Task: estimate the r2SCAN meta-GGA result for CoAs2 [No. 61].
Answer: density of states effective mass for electrons 2.7 m₀, effective conduction band density of states (300 K) 1.1e+20 cm^-3, E_CB2 − E_CB1 0.00 eV, hole effective mass mh* 0.84 m₀, mh* (DOS) 1.4 m₀ and hole effective density of states (Nv) at 300 K 4.2e+19 cm^-3

Task: estimate the r2SCAN meta-GGA result for CsHP2O6 [No. 2].
Answer: conduction-band effective mass 0.53 m₀

Task: estimate the r2SCAN meta-GGA result for RhCoSc2 [No. 225].
Answer: imaginary part of the interband dielectric function at 3 eV 12 and imaginary part of the interband dielectric function at 5 eV 12

Q: What does r2SCAN shifted to the HSE06 gap give for Ga2ZnSe2S2 [No. 1]?
A: The optical absorption edge at 1 μm⁻¹ (direct transitions only) is 2.98 eV, the theoretical excess of the optical onset over the energy gap is 0.09 eV, the optical absorption edge at 10 μm⁻¹ (direct transitions only) is 3.78 eV, the direct absorption coefficient at 589 nm is 0.00 per μm and the ideal solar cell efficiency for a 0.5 μm thick absorber with direct absorption only is 4.9 %.

Task: estimate the r2SCAN+rVV10 result for Y2Te2S [Ibam].
Answer: hole effective mass along the c axis 0.16 m₀, mh* along b 0.48 m₀ and a-axis hole effective mass 0.77 m₀

Task: estimate the r2SCAN meta-GGA result for Al2O3 [No. 12].
Answer: Pugh ratio (K/G) 2.57, longitudinal sound velocity vL 8.40 km s⁻¹, transverse sound velocity 4.25 km s⁻¹, mean acoustic wave velocity 4.76 km s⁻¹, Debye characteristic temperature 638 K and amorphous limit of the lattice thermal conductivity 1.9 W/mK
When Al2O3 (phase not stated) is measured, the longitudinal speed of sound is 10.84 km/s (293 K), the transverse speed of sound is 6.36 km/s (293 K) and the Debye temperature is 1045 K.

Q: What does r2SCAN+U give for MnRb2O3 [No. 63]?
A: The E(VB) − E(VB−1) in the spin channel of the valence-band maximum is 0.19 eV.

Task: estimate the r2SCAN+rVV10 result for In2GeTe [I-42d].
Answer: nearest-neighbour bond length d(In–Ge) 2.60 Å and nearest-neighbour bond length d(In–Te) 2.93 Å

Task: estimate the r2SCAN meta-GGA result for In4NiSr [No. 63].
Answer: worst-axis ρ0λ 24.1 ×10⁻¹⁶ Ω m²

Q: What does r2SCAN+rVV10 give for MnLaFrSe3 [No. 63]?
A: The magnitude of the Mn spin magnetic moment with spin-orbit coupling is 4.18 μB.

Q: What does r2SCAN meta-GGA give for ZnRu2Zr [No. 123]?
A: The μ_0M_s is 0.10 T and the spin polarization P at the Fermi energy is -35 %.

Task: estimate the r2SCAN meta-GGA result for Al4IrFeY2 [No. 38].
Answer: ΔHf -0.6 eV/atom

Q: What does r2SCAN+U give for InCoNaF6 [No. 163]?
A: The E(VB) − E(VB−1) in the spin channel of the valence-band maximum is 0.00 eV and the energy distance to the opposite-spin VBM is 0.86 eV.

Q: What does r2SCAN meta-GGA give for Pt4Pd5Nb2Hf [No. 139]?
A: The reflectance at a wavelength of 450 nm is 59 %, the reflectance at a wavelength of 550 nm is 52 %, the reflectance at a wavelength of 633 nm is 51 % and the reflectance at a wavelength of 650 nm is 51 %.

Task: estimate the r2SCAN+rVV10 result for ThCs2I4Br2 [No. 12].
Answer: energy separation between the two highest valence bands 0.12 eV

Q: What does r2SCAN+rVV10 give for La3SbTe2 [No. 71]?
A: The plasma frequency ωp is 4.19 eV, the Fermi velocity vF (rms) is 6.57 ×10⁵ m/s, the product of resistivity and mean free path is 18.9 ×10⁻¹⁶ Ω m², the lowest plasma frequency ωp is 4.02 eV, the max. plasma freq. is 4.43 eV and the ρ × λ (best axis) is 17.4 ×10⁻¹⁶ Ω m².